DFT results

Y₂Al₃Si₂ [C2/m] by DFT (r2SCAN) → Si–Si nearest-neighbor distance 2.38 Å, minimum aluminum–silicon bond distance d_min 2.61 Å, minimum yttrium–silicon bond distance d_min 2.89 Å
Ca₃In₂Cl₈ [C2/m] by r2SCAN+rVV10 → average Bader volume per Ca atom 13.1 Å3, average Bader volume per In atom 32.6 Å3, average Bader volume per Cl atom 35.1 Å3
Zr₂Ni₂Zn₃ [C2/m] by DFT (r2SCAN) → reflectance at a wavelength of 450 nm 49 %, reflectance at a wavelength of 550 nm 55 %, reflectance at a wavelength of 633 nm 58 %, reflectance at a wavelength of 650 nm 60 %
CaAu4Ge [Pmma] by DFT (r2SCAN) → 400–700 nm absorption cross section per volume of a sphere in water in the small-particle limit 19 μm²/μm³, 700–1350 nm absorption cross section per volume of a sphere in water in the small-particle limit 5.1 μm²/μm³
NdO(NO3) [Pcca] by r2SCAN+rVV10 (remark: 4f levels left out) → calculated band-gap energy 3.3 eV
Li₂V₂O₃(PO₄)₂ [P2₁2₁2] by hybrid DFT (HSE06) → calculated Eg (direct) 3.33 eV, calculated band gap including spin-orbit coupling 3.32 eV
ThSc4Mg3 [P4/mmm] by DFT (r2SCAN) → imaginary part of the interband dielectric function at 0.5 eV 83, imaginary part of the interband dielectric function at 0.75 eV 50, imaginary part of the interband dielectric function at 1 eV 32, imaginary part of the interband dielectric function at 1.25 eV 24, imaginary part of the interband dielectric function at 1.5 eV 24, imaginary part of the interband dielectric function at 2 eV 21
monoclinic bismuth titanate by DFT (r2SCAN) → E(VB) − E(VB−1) 0.00 eV
ordered SrZr₀.₇₅Ti₀.₂₅O₃ [P1̄] by DFT (r2SCAN) → formation energy from the elements -3.5 eV/atom
K₃Ba₂OsO₆ [C2/m] by DFT (r2SCAN) → hole effective mass along a 2.9 m₀
Ho₂Au₂In [P4/mbm] by DFT (r2SCAN) (remark: 4f levels left out) → calculated band gap including spin-orbit coupling 0.00 eV
KCu₄F₈ [C2/m] by DFT (r2SCAN) → magnetic moment 0.2 μB per atom
PbS₃O₁₀ [Pbcn] by r2SCAN shifted to the HSE06 gap → static refractive index n(0) 1.70, clamped-ion dielectric permittivity ε(∞) 2.91, index of refraction at 589 nm 1.72, long-wavelength refractive-index anisotropy 0.004, optical birefringence at 589 nm 0.004, Abbe number 55
BiCu3Se3 [R-3] by DFT (r2SCAN) → calculated band-gap energy 0.8 eV
TlMnVF₆ [C2] by r2SCAN+U → effective mass of holes in the [101̄] direction 8.6 m₀, hole effective mass along b 15 m₀
Ca₂P [I4/mmm] by r2SCAN+rVV10 → imaginary part of the interband dielectric function at 3 eV 6.7, imaginary part of the interband dielectric function at 5 eV 7.0